{"formula": "Cu2WS2Se2", "sg": "P2, No. 3", "case": "+1.5% uniaxial strain parallel to [010]", "xc": "rev-vdW-DF2", "lattice parameter a [angstrom]": 5.334, "unit-cell edge length b [angstrom]": 5.530, "unit-cell parameter c [angstrom]": 5.446, "calculated density [g/cm³]": 5.511, "mean NN distance [angstrom]": 2.303, "minimum first-shell coordination distance d_min of Cu [angstrom]": 2.298}
{"formula": "In5AlP4As2", "sg": "Cm, No. 8", "case": "ε_biax = +3% in the (001) plane", "xc": "PBEsol", "lattice parameter a [angstrom]": 22.27, "unit-cell edge length b [angstrom]": 4.280, "unit-cell parameter c [angstrom]": 7.106, "calculated density [g/cm³]": 4.574, "mean NN distance [angstrom]": 2.527, "minimum first-shell coordination distance d_min of As [angstrom]": 2.516}
{"formula": "InGaAsSb", "sg": "Pmm2, No. 25", "case": "pressurized to 1.5 GPa", "xc": "PBE", "lattice parameter a [angstrom]": 4.313, "unit-cell edge length b [angstrom]": 4.346, "unit-cell parameter c [angstrom]": 6.155, "calculated density [g/cm³]": 5.487, "mean NN distance [angstrom]": 2.598, "minimum first-shell coordination distance d_min of Ga [angstrom]": 2.543}
{"formula": "TaNbO5", "sg": "Cmcm, No. 63", "xc": "PBE", "lattice parameter a [angstrom]": 7.462, "unit-cell edge length b [angstrom]": 9.632, "unit-cell parameter c [angstrom]": 7.466, "calculated density [g/cm³]": 4.380, "mean NN distance [angstrom]": 1.916}
{"formula": "Ca3Ga2O5Cl2", "sg": "I4/mmm", "xc": "PBE+D3(BJ)", "lattice parameter a [angstrom]": 3.829, "unit-cell parameter c [angstrom]": 23.14, "calculated density [g/cm³]": 4.018, "mean NN distance [angstrom]": 2.221}
{"formula": "Ni3In2Sb2", "sg": "C2/m, No. 12", "xc": "r²SCAN", "lattice parameter a [angstrom]": 12.37, "unit-cell edge length b [angstrom]": 4.104, "unit-cell parameter c [angstrom]": 5.080, "calculated density [g/cm³]": 8.542, "mean NN distance [angstrom]": 2.556, "β (conventional cell) [°]": 101.8}
{"formula": "TiWO5", "sg": "Pmm2, No. 25", "case": "+0.8% uniaxial strain parallel to [010]", "xc": "r²SCAN", "lattice parameter a [angstrom]": 3.808, "unit-cell edge length b [angstrom]": 12.77, "unit-cell parameter c [angstrom]": 3.805, "calculated density [g/cm³]": 5.596, "mean NN distance [angstrom]": 1.819, "minimum first-shell coordination distance d_min of Ti [angstrom]": 1.743}
{"formula": "chalcopyrite AgInSe2", "sg": "I-42d", "case": "+1% biaxial strain in the (001) plane", "xc": "PBEsol", "lattice parameter a [angstrom]": 6.122, "unit-cell parameter c [angstrom]": 11.70, "calculated density [g/cm³]": 5.764, "mean NN distance [angstrom]": 2.612, "minimum first-shell coordination distance d_min of Ag [angstrom]": 2.614, "longest Ag bond length in the first coordination shell [angstrom]": 2.614, "experiment": "unstrained AgInSe2 (chalcopyrite, I-42d): a = 6.102, c = 11.69 Å (298 K), density 5.81 g/cm³ (X-ray)"}
{"formula": "GaTe", "case": "atomically thin sheet, uniaxial strain of +1% in the sheet plane, transverse to the shortest primitive vector", "xc": "PBEsol", "lattice parameter a [angstrom]": 4.097, "unit-cell edge length b [angstrom]": 23.58, "mean NN distance [angstrom]": 2.541, "thickness d from the bottommost to the topmost atom [angstrom]": 5.390, "minimum first-shell coordination distance d_min of Ga [angstrom]": 2.420, "longest Ga bond length in the first coordination shell [angstrom]": 2.682}
{"formula": "Ti2NbVSi4", "sg": "Pmmm", "case": "-1.5% biaxial strain in the (001) plane", "xc": "PBE", "lattice parameter a [angstrom]": 3.461, "unit-cell edge length b [angstrom]": 4.332, "unit-cell parameter c [angstrom]": 7.659, "calculated density [g/cm³]": 5.089, "mean NN distance [angstrom]": 2.560, "minimum first-shell coordination distance d_min of Si [angstrom]": 2.524}
{"formula": "ordered Sn0.5Ge0.5Te", "sg": "Pmn21, No. 31", "case": "ε_biax = +0.8% in the (010) plane", "xc": "rVV10", "lattice parameter a [angstrom]": 4.432, "unit-cell edge length b [angstrom]": 12.20, "unit-cell parameter c [angstrom]": 4.791, "calculated density [g/cm³]": 5.726, "mean NN distance [angstrom]": 2.911, "minimum first-shell coordination distance d_min of Te [angstrom]": 2.807}
{"formula": "Pd3Cu3Ge2", "sg": "R-3m, No. 166", "case": "pressurized to 4 GPa", "xc": "r²SCAN", "lattice parameter a [angstrom]": 4.182, "unit-cell parameter c [angstrom]": 21.12, "calculated density [g/cm³]": 10.20, "mean NN distance [angstrom]": 2.539, "mean Ge-site bond distance (CN = 14) [angstrom]": 2.761}
{"formula": "YRu3SnSi", "sg": "P-6m2, No. 187", "case": "ε_biax = +1.2% in the (0001) plane", "xc": "PBE", "lattice parameter a [angstrom]": 5.738, "unit-cell parameter c [angstrom]": 3.863, "calculated density [g/cm³]": 8.125, "mean NN distance [angstrom]": 2.639, "minimum first-shell coordination distance d_min of Ru [angstrom]": 2.477, "longest Ru bond length in the first coordination shell [angstrom]": 3.051}
{"formula": "CrTaS4", "sg": "P-6m2", "case": "+1.5% biaxial strain in the (0001) plane", "xc": "rev-vdW-DF2", "lattice parameter a [angstrom]": 3.240, "unit-cell parameter c [angstrom]": 11.99, "calculated density [g/cm³]": 5.505, "mean NN distance [angstrom]": 2.402, "minimum first-shell coordination distance d_min of Cr [angstrom]": 2.346, "longest Cr bond length in the first coordination shell [angstrom]": 2.346}
{"formula": "Sr2Zr2O3S3", "sg": "Pmmm, No. 47", "xc": "PBE", "lattice parameter a [angstrom]": 4.744, "unit-cell edge length b [angstrom]": 5.140, "unit-cell parameter c [angstrom]": 8.147, "calculated density [g/cm³]": 4.195, "mean NN distance [angstrom]": 2.419}
{"formula": "PbSnI6", "sg": "R3", "xc": "r2SCAN+D3(BJ)", "lattice parameter a [angstrom]": 7.630, "unit-cell parameter c [angstrom]": 20.14, "calculated density [g/cm³]": 5.335, "mean NN distance [angstrom]": 2.930, "minimum first-shell coordination distance d_min of I [angstrom]": 2.886, "longest I bond length in the first coordination shell [angstrom]": 3.246}
{"formula": "Pb8Cd2S5Te5", "sg": "Cm, No. 8", "xc": "PBE", "lattice parameter a [angstrom]": 31.83, "unit-cell edge length b [angstrom]": 4.392, "unit-cell parameter c [angstrom]": 9.075, "calculated density [g/cm³]": 7.129, "mean NN distance [angstrom]": 2.871, "β (conventional cell) [°]": 100.1}
{"formula": "Ni3Al4", "sg": "C2/m, No. 12", "case": "+0.5% uniaxial strain parallel to [010]", "xc": "PBEsol", "lattice parameter a [angstrom]": 11.29, "unit-cell edge length b [angstrom]": 3.860, "unit-cell parameter c [angstrom]": 4.740, "calculated density [g/cm³]": 4.798, "mean NN distance [angstrom]": 2.393, "minimum first-shell coordination distance d_min of Al [angstrom]": 2.375}
{"formula": "Hf6V7Ni", "sg": "P63/mmc, No. 194", "xc": "PBE", "lattice parameter a [angstrom]": 8.041, "unit-cell parameter c [angstrom]": 8.669}
{"formula": "Zn2GeHfO6", "sg": "R3, No. 146", "xc": "PBEsol", "lattice parameter a [angstrom]": 5.174, "unit-cell parameter c [angstrom]": 13.78, "calculated density [g/cm³]": 7.452, "mean NN distance [angstrom]": 1.951, "minimum first-shell coordination distance d_min of Zn [angstrom]": 1.999, "longest Zn bond length in the first coordination shell [angstrom]": 2.242}
{"formula": "In2AlPSb2", "sg": "Cm, No. 8", "case": "ε_biax = +1.6% in the (001) plane", "xc": "PBE", "lattice parameter a [angstrom]": 14.84, "unit-cell edge length b [angstrom]": 4.475, "unit-cell parameter c [angstrom]": 12.33, "calculated density [g/cm³]": 4.747, "mean NN distance [angstrom]": 2.664, "minimum first-shell coordination distance d_min of P [angstrom]": 2.452}
{"formula": "NiAgCu2In2", "sg": "P-6m2, No. 187", "case": "pressurized to 4.5 GPa", "xc": "PBE", "lattice parameter a [angstrom]": 4.475, "unit-cell parameter c [angstrom]": 5.410, "calculated density [g/cm³]": 9.261, "mean NN distance [angstrom]": 2.583, "minimum first-shell coordination distance d_min of Cu [angstrom]": 2.582, "longest Cu bond length in the first coordination shell [angstrom]": 2.945}
{"formula": "Ti2Sn3S10", "sg": "C2/m, No. 12", "case": "+0.75% uniaxial strain parallel to [010]", "xc": "PBE+D3(BJ)", "lattice parameter a [angstrom]": 21.49, "unit-cell edge length b [angstrom]": 3.585, "unit-cell parameter c [angstrom]": 8.535, "calculated density [g/cm³]": 4.059, "mean NN distance [angstrom]": 2.473, "minimum first-shell coordination distance d_min of S [angstrom]": 2.323}
{"formula": "GeVCSn", "sg": "R3m", "xc": "rev-vdW-DF2", "lattice parameter a [angstrom]": 3.142, "unit-cell parameter c [angstrom]": 25.13, "calculated density [g/cm³]": 5.897, "mean NN distance [angstrom]": 2.190}